Task: estimate the PBEsol ΔSCF on HSE06 geometries result for an O atom (bonded to 3 Al at 1.76 to 2.08 Å; 5.2 Å into the amorphous Al2O3 from the interface) in a stack of Al2O3/InAs(001) stack (In-terminated substrate) (remark: atoms' shifts narrowly missed their lab check; one small model of the interface).
Answer: O 1s binding energy shift relative to the average inside the amorphous Al2O3 -0.76 eV, O 1s binding energy shift without final-state screening, measured from the average line inside the amorphous Al2O3 -0.61 eV and screening contribution to the O 1s binding energy shift relative to the average in the amorphous Al2O3 interior -0.15 eV